Simulation summary

The neutral point defect O_i in stillwellite-type lead borophosphate (24-atom supercell, referenced to the pure elements) was studied in r²SCAN, where its E_f equals 1.6 eV.

Within HSE, a neutral O interstitial in B-Ta2O5 (C2/c) (28-atom cell, Ta-rich) (remark: doubtful: it includes the strain energy of another functional's geometry) is found to have an E_f of 6.2 eV.